Calculations on a freestanding sheet of Sn2GeSe6 (P-31m) (3-layer stack) with LAK yield an electron affinity (EA) of 5.27 eV.
With rSCAN, we obtain for silicon on the phosphorus site (next to 4 Ga) in Ga3AlP4 (P-4m2) (substituted fraction x = 1/16) (remark: doubtful: it includes the strain energy of another functional's geometry) a substitution energy E_sub of 2.08 eV.
Calculations on PdRuIrNiSi8 (P2/m) with LDA (remark: doubtful: it includes the strain energy of another functional's geometry) yield a mixing energy relative to Ru2IrNiSi8 and Pd2IrNiSi8 in the P2/m structure of -13.40 meV/atom.
With PBE, we obtain for the Sc2InN3(001) surface (Immm) (4.8 Å thick film) a surface energy σ of 2.88 J/m2.